Simulation summary

formula, system, method, remark, result
surface step CHCCHO* + O* → CHCCO* + OH* on the (100) face of rhodium, -, optB88-vdW//rev-vdW-DF2, not checked against measurements, reaction energy (each species adsorbed separately) -0.07 eV
A-type La2O3, platinum on the lanthanum site (Pt_La), r2SCAN with HSE06 band edges, "spin-orbit coupling matters here, and is left out; less sure for a partly filled d or f shell; r2SCAN misplaces the host's 4f levels; the carriers may be the host's own; a charge may not be stable; the host's gap may be too narrow", transition level above valence band (+5/+4) 0.55 eV; transition level below conduction band (+5/+4) 4.74 eV